compound; theory; remark; result
an adatom of S on free-standing monolayer 2H-MoTe2; dielectric-dependent range-separated hybrid r2SCAN; a charge is only barely stable; "most stable charge with Fermi level in mid gap 0.00 e; highest stable charge 0.00 e; lowest stable charge -1 e"
F-for-Se substitution in a freestanding monolayer of InSe; hybrid DFT (HSE06); -; "most stable charge with Fermi level in mid gap 1 e; highest stable charge 1 e; lowest stable charge -1 e"
4% biaxially tensile-strained free-standing ML 2H-WSe₂ containing one W_Se defect; r2SCAN+rVV10; -; most stable charge with Fermi level in mid gap 0.00 e
O₂-substituted 1T-PtS₂ single layer, O₂ on the S sublattice, free-standing; rev-vdW-DF2; -; most stable charge with Fermi level in mid gap 0.00 e
Sb adatom on freestanding monolayer 1T-HfS₂; dielectric-dependent range-separated hybrid r2SCAN; a further charge may be stable; "most stable charge with Fermi level in mid gap 1 e; highest stable charge 2 e; lowest stable charge -1 e"
a vacancy of S beside a vacancy of S across the layer in free-standing monolayer 2H-MoS2; dielectric-dependent range-separated hybrid r2SCAN; -; "most stable charge with Fermi level in mid gap 0.00 e; highest stable charge 1 e; lowest stable charge -1 e"
Cl_Zr substitutional defect in freestanding single-layer β-ZrNCl; r2SCAN+rVV10; -; most stable charge with Fermi level in mid gap -1 e
pair of adjacent S vacancies in the same plane of a freestanding puckered GeS monolayer; rev-vdW-DF2; a further charge may be stable; most stable charge with Fermi level in mid gap 0.00 e
single P atom adsorbed on a suspended 2H-MoSe₂ monolayer; rev-vdW-DF2; -; most stable charge with Fermi level in mid gap 0.00 e
monolayer puckered SnS (free-standing) containing O_S; rev-vdW-DF2; -; most stable charge with Fermi level in mid gap 0.00 e
Zr substitutional at the Hf site of freestanding single-layer 1T-HfSe₂; hybrid DFT (HSE06); -; "most stable charge with Fermi level in mid gap 0.00 e; only stable charge 0.00 e"
a vacancy on an outer site of N in free-standing monolayer MoSi2N4; dielectric-dependent range-separated hybrid r2SCAN; -; "most stable charge with Fermi level in mid gap 0.00 e; highest stable charge 1 e; lowest stable charge -1 e"
OH-substituted 1T-ZrSe₂ single layer, OH on the Se sublattice, free-standing; r2SCAN+rVV10; -; most stable charge with Fermi level in mid gap 1 e
substitutional Se on the N site (Se_N) in freestanding monolayer h-BN; dielectric-dependent range-separated hybrid r2SCAN; -; "most stable charge with Fermi level in mid gap 1 e; highest stable charge 1 e; lowest stable charge -1 e"
Pd on Pt's site beside a vacancy of Se in free-standing monolayer 1T-PtSe2; r2SCAN+rVV10; -; most stable charge with Fermi level in mid gap 0.00 e
2% biaxially tensile-strained free-standing ML 2H-WS₂ containing one C_S defect; r2SCAN+rVV10; -; most stable charge with Fermi level in mid gap 0.00 e
vacancy of Pd in free-standing monolayer PdSe2 (pentagonal); dielectric-dependent range-separated hybrid r2SCAN; a charge is only barely stable; "most stable charge with Fermi level in mid gap 0.00 e; highest stable charge 1 e; lowest stable charge -2 e"
interstitial H inside the layer in free-standing monolayer 1T-ZrS2; hybrid DFT (HSE06); -; "most stable charge with Fermi level in mid gap 1 e; highest stable charge 1 e; lowest stable charge -1 e"
vacancy of Sb beside a vacancy of Sb in free-standing monolayer antimonene (buckled honeycomb); hybrid DFT (HSE06); -; "most stable charge with Fermi level in mid gap 0.00 e; highest stable charge 0.00 e; lowest stable charge -1 e"
an adatom of H on free-standing monolayer GaTe; dielectric-dependent range-separated hybrid r2SCAN; -; "most stable charge with Fermi level in mid gap 1 e; highest stable charge 1 e; lowest stable charge -1 e"
S_Se substitutional impurity in unsupported Janus monolayer MoSSe with 2H structure; hybrid DFT (HSE06); -; "most stable charge with Fermi level in mid gap 0.00 e; only stable charge 0.00 e"
Ta on W's site in free-standing monolayer 2H-WTe2; rev-vdW-DF2; -; most stable charge with Fermi level in mid gap -1 e